Compound; Space group; Case; Theory; Remark; Result; observed
TaNb2Si3Ge3; C2; -; AM05; doubtful: it includes the strain energy of another functional's geometry; E_form -0.52 eV per atom; -
CdSnO3 (cadmium tin oxide); #155; -; PBEsol+D3(BJ); -; K0 155 GPa; CdSnO3 (phase not stated): bulk modulus 185 GPa
TaNb2Co8Al intermetallic; #160; moments aligned ferromagnetically; DFT (r2SCAN); doubtful; magnetic moment per atom 0.85 μB/atom; -
Ba2SrSn2O7 (barium strontium tin oxide); #139; under an applied pressure of 10 GPa; DFT-PBEsol; -; mean atomic volume 14.0 Å³/atom; -